formula; system; theory; shortest bond length from Hf to the ligand's carboxyl O [Å]; longest bond length from Hf to the ligand's carboxyl O [Å]; shortest bond length from Hf to hydroxide [Å]; longest bond length from Hf to hydroxide [Å]
[Hf(C2H3O2)2(OH)4]2- in aqueous media; "distorted pentagonal bipyramidal, singlet, ligand bound by 3 carboxyl O; ligand, in any protonation state: acetate"; B3LYP-D4/C-PCM with no outer waters; 2.226; 2.426; 2.077; 2.086